First-principles data

Formula & Symmetry & Method & Calculated bandgap [eV] \\
\hline
S4Y2Zn & Pnma, orthorhombic & hybrid DFT (HSE06) & 3.4 \\